Computed values

| Compound | Symmetry | Case | Functional | Remark | Result |
|---|---|---|---|---|---|
| titanium(III) chloride | P$\bar{3}$1m, #162 | - | LDA | - | largest local magnetic moment (spin contribution) 0.836 Bohr magnetons |
| Cd2PI | R3m | -0.75% biaxial strain in the (0001) plane | PET-OMat-S+D3(BJ) (machine-learned potential) | - | E$_{strain}$ 1.040 meV per atom; mean in-plane stress (negative in compression) -0.731 GPa |
| open-framework silicon (Si24) | Cmcm, #63 | -0.75% (001) biaxial strain | SCC-DFTB (tight binding) | - | E$_{strain}$ 1.553 meV per atom; mean in-plane stress (negative in compression) -1.522 GPa |
| ordered Sc$_{0.4}$In$_{0.2}$Al$_{0.4}$N | Imm2, #44 | Imm2 ordered phase, 68% dissimilar pairs | GGA-PBEsol | - | energy difference ΔE with respect to the Imm2 arrangement having 37% dissimilar-atom pairs 37.36 meV per atom |
| Pt2GeSi | P21/m | - | SCAN | - | DOS within ~0.2 eV of E$_F$ 0.222 states/eV per atom |
| SnSi$_5$ | P3m1, #156 | - | HSE06@PBE | - | calculated lowest direct bandgap 0.917 eV |
| TaMoP₂Cl₂ | #187 | under 4 GPa | LDA | - | DOS within ~0.2 eV of E$_F$ 0.619 states/eV per atom |
| ScFeLa$_2$O$_6$ | P4/mmm, #123 | at a pressure of 10 GPa | r²SCAN | - | DOS within ~0.2 eV of E$_F$ 0.185 states/eV per atom; spin polarization near the Fermi level -46.62 % |
| cubic Li3Bi | Fm-3m | - | GGA-PBEsol | - | single-crystal elastic constant C44 43.40 GPa; Voigt-Reuss-Hill Poisson ratio ν$_{VRH}$ 0.191 |
| ordered PbZrSe$_{1.5}$Te$_{1.5}$ | Amm2, #38 | - | rev-vdW-DF2 | - | DOS within ~0.2 eV of E$_F$ 0.225 states/eV per atom |
| W₂V₂S₇Se | #6 | - | rev-vdW-DF2 | - | DOS within ~0.4 eV of E$_F$ 0.453 states/eV per atom |
| ordered Mg$_{0.5}$Zn$_{0.5}$O | I4$_1$/amd, #141 | uniaxially strained by +1% along [100] | GGA-PBEsol | - | static dielectric constant 16.2 |
| Sc2SnSiO7 | Cm | - | MACE-MPA-0+D3(BJ) (machine-learned potential) | - | lowest zone-centre optic mode frequency (negative when imaginary) 69.68 cm^-1 |
| GaV$_6$ScGe$_5$ | P$\bar{6}$m2, #187 | - | GGA-PBE | - | net magnetic moment μ 0.00 Bohr magnetons per atom |
| α-Ti | P63/mmc | +1.5% uniaxial strain along [0001] | GFN1-xTB (tight binding) | - | lowest zone-centre optic mode frequency (negative when imaginary) 148.4 cm^-1 |
| LiW2O4 | Fd-3m | - | GGA-PBEsol | - | unit cell dimension a 8.300 Å; crystallographic density D$_x$ 10.19 g cm⁻³; avg. NN distance r$_{NN}$ 1.869 Å; shortest O–neighbor distance in the first coordination shell 1.783 Å; d$_{max}$ from O to its first coordination shell 1.783 Å |
| PbGeSi$_2$O$_8$ | P3m1, #156 | - | revTPSS | - | calculated lowest direct bandgap 1.559 eV |
| Cu$_2$BaS$_3$ | Cmcm, #63 | - | GGA-PBEsol | - | cell volume per atom 19.9 Å^3/atom |
| InNiZr$_2$Zn | Cmmm, #65 | - | GGA-PBE | - | crystallographic density D$_x$ 7.626 g cm⁻³; avg. NN distance r$_{NN}$ 2.632 Å; unit cell dimension a 10.24 Å; b-axis length 10.37 Å; c 3.456 Å; ⟨d⟩ from the Zn site to its 9 NNs 2.835 Å |
| ordered BaFe$_2$S$_{1.5}$Se$_{1.5}$ | Amm2, #38 | - | WC | doubtful | ΔH$_f$ -0.95 eV per atom |
| CoNiO4 | - | sheet, -1% uniaxial strain along a shortest lattice vector | GGA-PBEsol | - | work function 7.62 eV |
| InTe2 | P-3m1 | +1% biaxial strain in the (001) plane | PET-MAD-S 1.6 (machine-learned potential) | - | mean in-plane stress (negative in compression) 0.688 GPa |
| ordered Al$_{0.5}$In$_{0.5}$N | P$\bar{4}$m2, #115 | constrained to the AlGaN$_2$ lattice | GGA-PBE | - | directional harmonic mean hole mass ⟨1/m$_h$*⟩⁻¹ 0.461 m0 |
| AlGa3B4N4P4 | P-6m2 | +3% biaxial strain in the (0001) plane | PBE+D3(BJ) | doubtful: the gap is so narrow that the bands may be inverted | m$_e$* 0.12 m0 |